Computed values

Formula	Symmetry	Method	Result
CuSiSe2Br	Pmn2_1, No. 31	r2SCAN+D4, averaged at 300 K	⟨mh*⟩ 0.57 mₑ
LuTc4P2	Cmmm	DFT-PBEsol	bulk resistivity at room temperature 24.5 μΩ cm
AsOBr	Pbcm, No. 57	r2SCAN+rVV10	V/N 23.0 A^3/atom
GeCN2	P2/c, No. 13	DD-r2SCANH with spin-orbit coupling	DD-r2SCANH minimum direct gap minus fundamental gap 0.37 eV
Li2PdBe	F-43m, No. 216	DFT (r2SCAN)	total magnetic moment per atom 0.00 μB per atom
Ba2SrI6	P-62m	r2SCAN+rVV10	theoretical density 5.21 g/cm³; decomposition energy (negative if stable) -2 meV atom⁻¹; cohesive energy of the solid 3.73 eV atom⁻¹
TiMoP	P-62m, No. 189	DFT (r2SCAN)	V/N 14.3 A^3/atom
HfZrCl2	R3m, No. 160	r2SCAN+rVV10	total magnetic moment per atom 0.00 μB per atom